First-principles data

- AgCu2TaSe4 in No. 111, Mg incorporated on the Cu sublattice (Mg_Cu), in the growth regime where the defect forms most readily: r2SCAN+rVV10 with HSE06 band edges defect formation energy ΔHD,q (q = -1, EF = EV) 4.41 eV
- Ta3V2B6 in No. 65: DFT-r2SCAN lowest unscreened intraband plasma energy over electric-field directions 4.37 eV
- BaPtBi in No. 74: r2SCAN+rVV10 T_vis of a 10 nm film 36 %
- TiMnB in No. 189: r2SCAN + spin-orbit coupling magnetocrystalline anisotropy constant -0.059 MJ/m³, magnetocrystalline energy -0.012 meV per magnetic atom
- KAuS2 in No. 127: r2SCAN+rVV10 EFG Vzz (Au) 23.2 ×10²¹ V/m², EFG asymmetry (Au) 0.45
- Cu2AlBSe4 in No. 82, negative charge carriers (e⁻): HSE06 + spin-orbit coupling Seebeck coefficient (1e+18 cm⁻³ doping, 900 K) -636 uV/K, Seebeck coefficient (1e+19 cm⁻³ doping, 900 K) -440 uV/K, Seebeck coefficient (1e+20 cm⁻³ doping, 900 K) -262 uV/K, Seebeck coefficient (1e+21 cm⁻³ doping, 900 K) -131 uV/K
- PdPtAg14 in Amm2: DFT-r2SCAN EFG Vzz (Pt) -5.33 ×10²¹ V/m², EFG asymmetry (Pt) 0.16
- MoNiPt6 in No. 12: DFT-r2SCAN EFG asymmetry (Ni) 0.43
- Rb2KHg3F12 in No. 2: DFT-r2SCAN average electron effective mass 6.40 m0
- fergusonite lanthanum niobate, antisite Nb on the La sublattice (Nb_La): r2SCAN with HSE06 band edges ZPL position for hole capture by a center of charge +1 3.40 eV, Franck–Condon shift for hole capture at charge +1 0.99 eV, ⟨ħω⟩ (h⁺ capture, initial q = +1) 56 meV, classical barrier ΔEb for non-radiative hole capture in the +1 charge state 1.45 eV, vertical emission energy for radiative hole capture by the +1 state 2.40 eV, luminescence band width at 300 K for capture of a hole by the defect with charge +1 0.62 eV
- Hf(0001)/monolayer PbI2: r2SCAN+rVV10 with HSE06 band edges (remark: the sheet didn't stay whole; this method failed a lab check: a barrier's change between two contacts, against spectra) n-SBH 1.234 eV
- Nb4FeRu5 in No. 12: r2SCAN + spin-orbit coupling Fe orbital magnetic moment (spin quantization axis along b) 0.053 μ_B, m_orb(Fe) for M ∥ [0.56 0 1] 0.044 μ_B